DFT results

With DFT-PBEsol, we obtain for Sc2MnAgC (space group P4/mmm) (remark: not the ground state) a magnetic moment of 0.28 μB per atom.
Calculations on NiGeF4 (space group Pmn21) with v2-sregTM yield a magnetic moment of 0.33 μB per atom.
Calculations on GdY3Lu4O12 (space group Pm) with DFT-PBEsol yield a magnetic moment of 0.35 μB per atom.
With DFT (LDA), we obtain for U2BiN2 (space group I4/mmm) (+1.6% biaxial strain in the (001) plane) a magnetic moment of 0.60 μB per atom.
With r2SCAN+rVV10, we obtain for NiOBr (space group Pmmn) a magnetic moment of 0.33 μB per atom.
With DFT-r2SCAN, we obtain for Ru6SiSb (space group P4/mmm) (remark: doubtful: it relaxed to a cell whose proportions differ from the given one's by over 8%) a magnetic moment of 0.56 μB per atom.
With DFT (LDA), we obtain for FeSnPb (space group Ima2) (spins ferromagnetic) a magnetic moment of 0.78 μB per atom.
With MS0, we obtain for CrRh2In (space group I4/mmm) a magnetic moment of 0.00 μB per atom.
With DFT-PBEsol, we obtain for FeCuC5N6O (space group I4mm) (+1.6% biaxial strain in the (110) plane) a magnetic moment of 0.07 μB per atom.
Calculations on WFe2Ni (space group P4/mmm) (-1.6% biaxial strain in the (001) plane) with DFT (LDA) yield a magnetic moment of 0.00 μB per atom.
With DFT (LDA), we obtain for AlB2-type chromium diboride (space group P6/mmm) (-0.5% uniaxial strain along [0001]) a magnetic moment of 0.00 μB per atom.
With DFT-PBEsol, we obtain for FePt3Ni8 (space group P2/m) (+1.5% biaxial strain in the (100) plane) a magnetic moment of 0.75 μB per atom.
Calculations on CrOF2 (space group P4/mmm) with LAK (remark: not the ground state) yield a magnetic moment of 0.50 μB per atom.
With DFT-HSE06, we obtain for Hf2TaV3C4 (space group P-3m1) a magnetic moment of 0.30 μB per atom.
Calculations on B2 iron monoaluminide (-2% uniaxial strain along [110]) with DFT (LDA) yield a magnetic moment of 0.32 μB per atom.
With DFT-PBEsol, we obtain for ordered RbMo0.5W0.5Cl6 (space group R-3m) (+4.5% biaxial strain in the (0001) plane, other dimensions held) a magnetic moment of 0.12 μB per atom.